Computed values

| Compound | Space group | Method | Result |
|---|---|---|---|
| cubic LaYAgAu intermetallic | F-43m, No. 216 | DFT-r2SCAN | absorption cross section per particle volume (C_abs/V) for a small sphere immersed in water, 400 to 700 nm 29 μm²/μm³; absorption cross section per particle volume (C_abs/V) for a small sphere immersed in water, 700 to 1350 nm 7.5 μm²/μm³ |
| CoTa2F12 | P-1 | r2SCAN+U+rVV10 | dE_g/dP -14.8 meV/GPa; computed hydrostatic deformation potential of the gap (dE_g/dlnV) 0.36 eV; computed derivative of the smallest direct gap with respect to ln V 0.30 eV; logarithmic derivative of the magnetic moment with respect to volume 0.00; modulus of hydrostatic compression 24.2 GPa |
| tetragonal cobalt platinum tantalum oxide (CoPtTaO6) | P42nm, No. 102 | r2SCAN+U | E_f -1.78 eV per atom |
| monoclinic rubidium magnesium oxide (Rb2Mg3O4) | C2/c, No. 15 | DFT-r2SCAN | nearest-neighbour Mg–O distance 1.97 Å; nearest-neighbour Rb–O distance 2.81 Å |